Computed values

At the r2SCAN+rVV10 level, Rb$_{4}$SnCl$_{6}$ [No. 167] shows a shear modulus of elasticity of 10 GPa and a tensile modulus of 25 GPa.
According to DFT (r2SCAN), Cu2BeGeTe4 [I-42m] has an E$_{form}$ of -0.2 eV per atom.